1. fluorinated m-HfO₂(1̄11), F areal density 18.3 × 10¹⁴ cm⁻², reaction Hf(HCOO)4* → Hf vacancy + Hf(HCOO)4(g) at a top Hf atom (originally bonded to 6 F; already out on the surface, 6.3 Å from its lattice site), in a rebuilt form of the surface, 1.31 nm² cell: HSE06-D3(BJ)//r²SCAN+rVV10 (remark: not checked against measurements; the last uptake includes an O atom's return to its site; the surface has many rebuilt forms, and lower ones may exist; the surface is metastable, as it has a lower form) desorption energy (E_des) of the etch product 4.20 eV
2. amorphous In-Ga-Zn oxide (In:Ga:Zn = 1:1:2), O atom (bonded to 1 Ga and 3 Zn; 3.84 Å from the defect) at an O vacancy (charge +2; the missing O was bonded to 4 Zn; nearest metals Zn at 1.9 Å, Zn at 2.2 Å, Zn at 2.4 Å, Zn at 2.7 Å and Zn at 2.9 Å): r²SCAN (remark: such values missed their lab check; a learned potential made the glass) ¹⁷O quadrupolar coupling constant C_Q 2.91 MHz, EFG asymmetry parameter η 0.79
3. sphalerite (zinc monosulfide), Si-on-S substitution (Si_S): DD-RSH-CAM (4+/2+) charge transition level above the VBM 1.05 eV, (4+/2+) charge transition level below the CBM 3.05 eV, (2+/+) charge transition level above the VBM 1.34 eV, (2+/+) charge transition level below the CBM 2.75 eV, (+/0) charge transition level above the VBM 1.61 eV, (+/0) charge transition level below the CBM 2.48 eV
4. initially clean TiN(100) with 11.2 O atoms added per nm², recoil ejection of Ti from the surface, kick along the outward normal to the Ti atom, which has 1 Ti-N and 4 Ti-O bonds to the surface and lies 0.42 Å below the highest atom, 0.71 nm² cell at 0 K: r²SCAN molecular dynamics (remark: not checked against measurements; the free atom's calculated spin isn't the real one's; from the kinematics of one elastic head-on hit from behind, so not a sputtering threshold) He ion energy at which the maximum energy transfer equals the threshold recoil energy 79.2 eV, Ne ion energy at which the maximum energy transfer equals the threshold recoil energy 27.0 eV, Ar ion energy at which the maximum energy transfer equals the threshold recoil energy 22.7 eV, Kr ion energy at which the maximum energy transfer equals the threshold recoil energy 24.4 eV, Xe ion energy at which the maximum energy transfer equals the threshold recoil energy 28.8 eV, threshold electron energy for knock-on ejection 363 keV